Simulation summary

* amorphous InGaZnO4 of low density (5.24 g/cm³), O atom (bonded to 2 In and 1 Zn at 1.94 to 2.23 Å), defect-free, quenched sample 4: DFT-r2SCAN (remark: such values missed their lab check; a learned potential made the glass) electric quadrupole coupling constant C_Q of the O-17 nucleus 4.47 MHz, EFG asymmetry parameter η 0.78